Calculated properties

Crystal; System; Theory; Remark; Log10 of the forward rate constant in s⁻¹ (200 °C, per site at unit coverages); Log10 of the forward rate constant in s⁻¹ (300 °C, per site at unit coverages); Log10 of the forward rate constant in s⁻¹ (400 °C, per site at unit coverages); Log10 of the backward rate constant in s⁻¹ (300 °C, per site at unit coverages)
reaction Ru(hfac)2(CO)2* + O* → Ru(hfac)2(CO)* + CO2* on Ru(0001); hfac: hexafluoroacetylacetonate; harmonic transition-state theory on RPBE//rev-vdW-DF2; a lower path, on which other bonds change too, may exist; 0.4; 2.7; 4.2; 3.8